- CsRbBrI (P4/mmm, #123), -2% [100] uniaxial strain: PET-OMAD-S (machine-learned potential) (remark: without LO-TO splitting) ω_max(Γ) 85 1/cm
- CsKCu2C4 (P4/mmm): r2SCAN median photon energy of the optical transitions 4.475 eV
- Ta4IrAg3Al4 (Amm2, #38), at 10 gigapascals: r2SCAN lattice constant a 8.084 Å, lattice constant b 5.138 Å, lattice parameter c 8.862 Å, density 12.16 g/cm³, mean nearest-neighbour distance 2.614 Å, average first-shell bond length around the Ag site 2.710 Å
- Ti3MoB4 (R-3m): PET-OMat-S (machine-learned potential) (remark: without LO-TO splitting) ω_max(Γ) 633 1/cm